DFT results

- rutile O₂Ti [#136], diffusion of interstitial Pd, charge state +2: DFT-r2SCAN migration barrier height along [0 0 1] 0.85 eV, three-dimensional diffusion barrier (upper limit) 1.38 eV